compound & symmetry & functional & bulk modulus [GPa] \\
\hline
rhombohedral Ga4Al3Sb3As4 & R3m & PET-MAD-S 1.6 (machine-learned potential) & 58 \\